aqueous cleavage of the Sn-O bond of Sn(CH3)(OH)2-OSn(OH)2CH3 (a cluster model of a tin-oxo resist) by HO2⁻ (keeping its O-O bond), with 3 more explicit water molecules and 1 mol dm⁻³ etchant, entering group attaches to the metal first, not the most favourable route found by ωB97M-V/C-PCM//B3LYP-D4 (remark: this method missed its lab check; the metal has fewer neighbors than in many solids, so may react far more easily than its film; the metal may hold too few waters; ωB97M-V's barriers on metals are below measured ones; forms with a further bridge, which can be much lower, were left out) -> activation free energy at 25 °C (largest rise from the reactants or any earlier minimum) 43.4 kJ/mol
gas-phase formation of CuH and GeH3Cl from CuCl and GeH4 via ligand exchange by PW6B95-D3(BJ)//ωB97X-D3(BJ) (remark: not checked against measurements; the saddle lies below the separated products) -> activation enthalpy ΔH‡ at 298 K for the singlet pathway from isolated reactants 13.0 kJ/mol